Simulation summary

We ran r²SCAN+rVV10 on the reaction HfCl4 → HfCl3* + Cl* at a full inhibitor layer of 1-hexene (bound by BuCHCH2 → C6H11* + ½ H2; 2.7 per nm²) on bare Cu(111) (1.48 nm² cell) (remark: not checked against measurements; the inhibitors move aside, over an unknown barrier; the top may be a constrained point on the way into the layer) and found that its transition-state energy (relative to the separated reactants) is -0.82 eV and its shift of the transition-state energy by the inhibitor (inhibited less uninhibited surface, each at its best site) is 0.29 eV.
We ran r²SCAN+rVV10 on MoCl5 adsorbed on a full inhibitor layer of phenylphosphonic acid (bound by PhPO3H2 → PC6H6O3* + ½ H2; 2.0 per nm²) on pristine W(110) (simulation cell cross-section 1.48 nm²) (remark: not checked against measurements; the adsorbed precursor is ionized, so this holds only at about one per cell) and found that its molecular adsorption energy (negative if bound) is -2.75 eV.
We ran ωB97M-V//r²SCAN+rVV10 on the reaction O-H* + Ru(EtCp)2 → O-Ru(EtCp)* + EtCpH (Ru(EtCp)2 = bis(ethylcyclopentadienyl)ruthenium) at a full inhibitor layer of (3-aminopropyl)triethoxysilane (bound by APTES + H* → SiC7H18NO2* + C2H6O; 0.7 per nm²) on model SiOCH: methylated a-SiO2, 2.8 Si-CH3 nm⁻², 1.4 OH nm⁻² (simulation cell cross-section 1.45 nm²) (remark: not checked against measurements; one patch of a glass that a learned potential made; the slab may have a lower form) and found that its transition-state energy (relative to the separated reactants) is 2.12 eV, its activation barrier (from the adsorbed state) is 3.07 eV, its shift of the transition-state energy by the inhibitor (inhibited less uninhibited surface, each at its best site) is 0.68 eV, its reaction energy (from the separated reactants to the adsorbed products) is 1.30 eV and its reaction energy (from the separated reactants to the separated products) is 2.63 eV.
When the reaction Hf(NMe2)4 → Hf(NMe2)3* + NMe2* (Hf(NMe2)4 = tetrakis(dimethylamido)hafnium) at a full inhibitor layer of (dimethylamino)dimethyl(octyl)silane (bound by SiMe2(nOct)(NMe2) → SiC12H28N* + ½ H2; 1.9 per nm²), less one molecule per cell, on pristine Ru(0001) (simulation cell cross-section 1.57 nm²) is calculated with r²SCAN+rVV10 (remark: the reference layer relaxed to a lower form), the Bader charge of the reacting Hf atom at the transition state is 2.29 e and the Bader charge of the reacting N atom at the transition state is -1.15 e.
We ran transition-state theory on ωB97M-V//r²SCAN+rVV10 on tetrakis(dimethylamido)hafnium adsorbed on a full inhibitor layer of CF3C2H4SH (bound by CF3C2H4SH + OH* → C3H4SF3* + H2O; 3.3 per nm²) on amorphous HfO2 surface with an OH density of 6.7 nm⁻² (simulation cell cross-section 1.19 nm²) (remark: not checked against measurements; one patch of a glass that a learned potential made; with estimated vibrations) and found that its Arrhenius activation energy of molecular desorption (250 °C) is 0.78 eV, its log10 of the rate constant of molecular desorption in s⁻¹ (150 °C) is 9.8, its log10 of the rate constant of molecular desorption in s⁻¹ (250 °C) is 11.6 and its log10 of the rate constant of molecular desorption in s⁻¹ (350 °C) is 12.8.
When Mo(CO)6 adsorbed on a full inhibitor layer of benzaldehyde (bound by benzaldehyde → benzaldehyde*; 2.2 per nm²) on clean TiN(100) (simulation cell cross-section 1.78 nm²) is calculated with r²SCAN+rVV10 (remark: its electronic state is in doubt), the shortest distance from the molecule's O to the surface's Ti is 2.36 Å, the height of the precursor's Mo above the undisturbed layer's top heavy atom is 1.7 Å and the net Bader charge of the adsorbed molecule is -0.11 e.
When the reaction MoO2Cl2 → MoO2Cl* + Cl* at a full inhibitor layer of octylphosphonic acid (bound by OctPO3H2 → PC8H18O3* + ½ H2; 5.9 per nm²) on pristine Mo(110) (simulation cell cross-section 1.54 nm²) is calculated with r²SCAN+rVV10 (remark: not checked against measurements; its electronic state is in doubt; the inhibitors move aside, over an unknown barrier; the top may be a constrained point on the way into the layer), the transition-state energy (relative to the separated reactants) is 5.79 eV.
When the reaction MoCl5 → MoCl4* + Cl* at a full inhibitor layer of phenylphosphonic acid (bound by PhPO3H2 + OH* → PC6H6O3* + H2O; 3.6 per nm²), less one molecule per cell, on amorphous Al2O3 surface with an OH density of 7.2 nm⁻² (simulation cell cross-section 1.11 nm²) is calculated with optB88-vdW//r²SCAN+rVV10 (remark: not checked against measurements; one patch of a glass that a learned potential made; the reference layer relaxed to a lower form; the slab has a lower form), the reaction energy (from the separated reactants to the adsorbed products) is 0.71 eV.